First-principles data

Within r2SCAN, BCeIr$_3$ (space group Cm) is found to have a ΔH$_f$ of -0.72 eV per atom.

Within r2SCAN, the (102) surface of LaNi2SbP (space group P4/nmm) (no spin) is found to have a work function Φ of 4.00 eV.

AsTe$_2$Zn$_3$(11$\bar{2}$2) (space group P6$_3$mc) was studied in r²SCAN+rVV10, where its specific surface energy equals 0.33 J m⁻².

Within r2SCAN, BiLaMnO$_6$(10$\bar{1}$2) (space group P$\bar{3}$1c) is found to have an ionization potential of 5.97 eV.

Al$_2$LiO$_6$Sb (space group R3) was studied in r2SCAN, where its volume equals 9.4 Å3/atom.

Within r²SCAN+U, O$_3$SiV (space group C2/c) is found to have a calculated density of 4.01 g/cm^3 and an energy above the convex hull of competing phases of 19 meV atom⁻¹.

Within r²SCAN+rVV10, Bi$_2$CuHf$_2$ (space group I4/mmm) is found to have a calculated density of 11.81 g/cm^3, an energy above the convex hull of competing phases of 136 meV atom⁻¹, an atomization energy per atom of 4.63 eV per atom and a density of states at the Fermi energy of 0.37 per eV per atom.

Within r2SCAN, Er$_4$Ge$_6$Mg$_7$(001) (space group C2/m) is found to have a specific surface energy of 1.04 J m⁻².

BBiHf$_5$O$_{24}$Si$_5$ (space group Imm2) was studied in r²SCAN+rVV10, where its calculated density equals 7.13 g/cm^3, its energy above the convex hull of competing phases equals 46 meV atom⁻¹ and its atomization energy per atom equals 6.90 eV per atom.

Cu$_2$Pb$_5$S$_8$Sr$_2$ (space group P$\bar{1}$) was studied in HSE06, where its calculated band gap E$_g$ equals 1.65 eV.

Within r²SCAN+rVV10, N$_2$TiZn (space group P3m1) is found to have a ΔH$_f$ of -1.08 eV per atom.

Cs$_6$F$_{23}$Te$_4$Tl$_2$Y (space group P$\bar{1}$) was studied in HSE06, where its calculated smallest direct band-gap energy E$_g$,dir equals 2.67 eV.